NbSi2 (niobium disilicide) in P6222, vacancies created by randomly removing Nb atoms, concentration 10% on the niobium sublattice, 3.2 per 100 sites overall | r2SCAN on PBEsol geometries | rough share of the projected density of states at the Fermi level (on Nb): 80 % | rough share of the projected density of states at the Fermi level (on Si): 20 %
Al2Lu in Fd-3m, vacancies created by randomly removing Al atoms, concentration 9% on the aluminum sublattice, 5.9 per 100 sites overall | r2SCAN on PBEsol geometries | rough share of the projected density of states at the Fermi level (on Lu): 84 % | rough share of the projected density of states at the Fermi level (on Al): 16 %
a-CaSi2, melt-and-quench method | r2SCAN on PBEsol geometries (remark: a learned potential made the glass) | rough share of the projected density of states at the Fermi level (on Ca): 33 % | rough share of the projected density of states at the Fermi level (on Si): 67 %
Al3Ti in I4/mmm, randomly placed Ti atoms on Al sites, D022 structure, 3.1 per 100 lattice sites, or 4% of the Al sites | r2SCAN on PBEsol geometries | rough share of the projected density of states at the Fermi level (on Ti): 90 % | rough share of the projected density of states at the Fermi level (on Al): 10 %
ZrN in Fm-3m, randomly placed O atoms on N sites, 5.8 per 100 lattice sites, or 12% of the N sites | r2SCAN on PBEsol geometries | rough share of the projected density of states at the Fermi level (on Zr): 83 % | rough share of the projected density of states at the Fermi level (on N): 15 % | rough share of the projected density of states at the Fermi level (on O): 2 %
Ni2Si (dinickel silicide) in Pnma, vacancies created by randomly removing Ni atoms, concentration 9% on the nickel sublattice, 6.2 per 100 sites overall | r2SCAN on PBEsol geometries | rough share of the projected density of states at the Fermi level (on Si): 8 % | rough share of the projected density of states at the Fermi level (on Ni): 92 %
CoSi2 (cobalt disilicide) in Fm-3m, random distribution of interstitial oxygen, concentration of 12.1 per 100 host sites | r2SCAN on PBEsol geometries | rough share of the projected density of states at the Fermi level (on Co): 76 % | rough share of the projected density of states at the Fermi level (on Si): 20 % | rough share of the projected density of states at the Fermi level (on O): 4 %
a-Ti20Si80, melt-and-quench method | r2SCAN on PBEsol geometries (remark: a learned potential made the glass) | rough share of the projected density of states at the Fermi level (on Ti): 64 % | rough share of the projected density of states at the Fermi level (on Si): 36 %
TaN (tantalum nitride) in Fm-3m, Cl randomly substituted for N, concentration 6% on the nitrogen sublattice, 2.9 per 100 sites overall | r2SCAN on PBEsol geometries (remark: the perfect host distorts too) | rough share of the projected density of states at the Fermi level (on Ta): 88 % | rough share of the projected density of states at the Fermi level (on N): 11 % | rough share of the projected density of states at the Fermi level (on Cl): 0.0 %
W (tungsten) in Im-3m, random distribution of interstitial oxygen, concentration of 12.0 per 100 host sites | r2SCAN on PBEsol geometries (remark: not fully relaxed) | rough share of the projected density of states at the Fermi level (on W): 98 % | rough share of the projected density of states at the Fermi level (on O): 2 %
TiSi2 (titanium disilicide) in Fddd, site-exchange disorder, degree of long-range order η = 0.89, 1 for perfect order, 0 for a random alloy | r2SCAN on PBEsol geometries | rough share of the projected density of states at the Fermi level (on Ti): 81 % | rough share of the projected density of states at the Fermi level (on Si): 19 %
Al3Li in Pm-3m, randomly placed Al vacancies, 5.8 per 100 lattice sites, or 8% of the Al sites | r2SCAN on PBEsol geometries | rough share of the projected density of states at the Fermi level (on Li): 13 % | rough share of the projected density of states at the Fermi level (on Al): 87 %
Ru2Al3 in I4/mmm, vacancies created by randomly removing Al atoms, concentration 10% on the aluminum sublattice, 6.0 per 100 sites overall | r2SCAN on PBEsol geometries | rough share of the projected density of states at the Fermi level (on Al): 4 % | rough share of the projected density of states at the Fermi level (on Ru): 96 %
a-Ta54Si36C10, melt-and-quench method | r2SCAN on PBEsol geometries (remark: a learned potential made the glass) | rough share of the projected density of states at the Fermi level (on Ta): 91 % | rough share of the projected density of states at the Fermi level (on Si): 7 % | rough share of the projected density of states at the Fermi level (on C): 2 %
amorphous Ta36Al54N10, melt-quenched | r2SCAN on PBEsol geometries (remark: a learned potential made the glass) | rough share of the projected density of states at the Fermi level (on Ta): 86 % | rough share of the projected density of states at the Fermi level (on Al): 11 % | rough share of the projected density of states at the Fermi level (on N): 3 %
Ta2N (ditantalum nitride) in P-3m1, vacancies created by randomly removing Ta atoms, concentration 5% on the tantalum sublattice, 3.0 per 100 sites overall | r2SCAN on PBEsol geometries | rough share of the projected density of states at the Fermi level (on Ta): 94 % | rough share of the projected density of states at the Fermi level (on N): 6 %
CoSi in P213, randomly placed C atoms on Si sites, 6.2 per 100 lattice sites, or 12% of the Si sites | r2SCAN on PBEsol geometries | rough share of the projected density of states at the Fermi level (on Co): 96 % | rough share of the projected density of states at the Fermi level (on Si): 3 % | rough share of the projected density of states at the Fermi level (on C): 1 %
Mo (molybdenum) in Im-3m, random distribution of interstitial boron, concentration of 12.0 per 100 host sites | r2SCAN on PBEsol geometries | rough share of the projected density of states at the Fermi level (on Mo): 99 % | rough share of the projected density of states at the Fermi level (on B): 1 %
NiSi2 (nickel disilicide) in Fm-3m, random distribution of interstitial oxygen, concentration of 12.1 per 100 host sites | r2SCAN on PBEsol geometries (remark: many defects may have changed form on relaxing; not fully relaxed) | rough share of the projected density of states at the Fermi level (on Ni): 65 % | rough share of the projected density of states at the Fermi level (on Si): 31 % | rough share of the projected density of states at the Fermi level (on O): 4 %
a-TiN, melt-and-quench method | r2SCAN on PBEsol geometries (remark: one sample is partly crystalline; a learned potential made the glass) | rough share of the projected density of states at the Fermi level (on Ti): 91 % | rough share of the projected density of states at the Fermi level (on N): 9 %
a-Ir20Al80, melt-and-quench method | r2SCAN on PBEsol geometries (remark: a learned potential made the glass) | rough share of the projected density of states at the Fermi level (on Ir): 59 % | rough share of the projected density of states at the Fermi level (on Al): 41 %
OsSi (osmium monosilicide) in Pm-3m, Si randomly substituted for Os, concentration 12% on the osmium sublattice, 6.1 per 100 sites overall | r2SCAN on PBEsol geometries (remark: many defects may have changed form on relaxing) | rough share of the projected density of states at the Fermi level (on Si): 30 % | rough share of the projected density of states at the Fermi level (on Os): 70 %
TiC (titanium carbide) in Fm-3m, O randomly substituted for C, concentration 12% on the carbon sublattice, 5.8 per 100 sites overall | r2SCAN on PBEsol geometries | rough share of the projected density of states at the Fermi level (on Ti): 81 % | rough share of the projected density of states at the Fermi level (on C): 16 % | rough share of the projected density of states at the Fermi level (on O): 2 %
Pd2Si (palladium silicide) in P-62m, vacancies created by randomly removing Pd atoms, concentration 18% on the palladium sublattice, 12.2 per 100 sites overall | r2SCAN on PBEsol geometries (remark: a cell changed shape, which a film might not allow) | rough share of the projected density of states at the Fermi level (on Si): 19 % | rough share of the projected density of states at the Fermi level (on Pd): 81 %